DFT results

Compound & Space group & System & Method & Remark & Result & measured \\
\hline
Cu & - & (001) film, about 11 Å thick & optB86b-vdW & - & mean density of states in a window of roughly ±0.2 eV centred on E$_F$ 0.334 states/eV per atom & - \\
Al2 O5 P1 & P-1 & - & r2SCAN & - & ρ 3.523 g/cm^3; mean nearest-neighbour (NN) spacing 1.653 Å; cell length a 4.700 Å; cell length b 5.920 Å; unit cell dimension c 6.357 Å; mean nearest-neighbour (NN) distance of aluminum for a coordination number of 5 1.989 Å & - \\
Ag1 K1 O3 Si1(001) surface & C2/c & 5.0 Å film & PBE & - & electron affinity (EA) 1.53 eV & - \\
As1 B4 N2 P1(11-20) surface & P3m1 & 5.9 Å film & PBE & doubtful: the cells may differ in a second way, such as a distortion that only some of them made, so their differences needn't come from the stated change & mean nearest-neighbour (NN) spacing 1.585 Å; z$_{max}$ − z$_{min}$ of the slab's atomic positions 8.308 Å; smallest interatomic separation 1.464 Å & - \\
Bi2 Ga3 In1 P1 Sb1 & Cm & - & PET-OMAD-S (machine-learned potential) & - & heat of formation -0.03 eV per atom & - \\
Ge1 O8 Sn1 Ti2 & P3 & - & PBEsol & - & heat of formation -2.27 eV per atom & - \\
Br6 Mg1 Sn2(10-10) surface & P-31m & 12.3 Å film & PBEsol & - & mean nearest-neighbour (NN) spacing 2.714 Å; z$_{max}$ − z$_{min}$ of the slab's atomic positions 10.01 Å; smallest interatomic separation 2.561 Å & - \\
S1 Se1 W1 & C2/m & 2D sheet, 3 layers & r2SCAN+D3(BJ) & - & mean nearest-neighbour (NN) spacing 2.443 Å; height difference Δz between the highest and lowest atoms 16.31 Å; average interlayer distance d 6.441 Å & - \\
Bi4 Ge1 Sn1 Te8 & C2/m & - & rev-vdW-DF2 & - & hole effective mass m$_h$* harmonically averaged over directions 0.088 m_e & - \\
wurtzite AlP & P63mc & O substituting for P, 1 in 18 & PBEsol & - & calculated widest band gap in the vicinity of the Fermi level 0.865 eV; calculated energy of the lowest unoccupied state relative to the highest occupied state 0.000 eV & undoped AlP (zincblende, F-43m): band gap 2.45 eV (298 K, indirect) \\
C3 Ta2 Ti1 & Immm & neutral Ti$_\text{Ta}$, 30-atom cell, from the pure elements & PET-OMAD-S (machine-learned potential) & - & E$_f$ -0.65 eV & - \\
Ag4 Na4 S1 Se2 Te1 & I4mm & - & r2SCAN & doubtful: it includes the strain energy of another functional's geometry & E$_{mix}$ (ref. Na$_2$Ag$_2$SeTe and Na$_2$Ag$_2$SeS, both P4mm) 6.932 meV per atom & - \\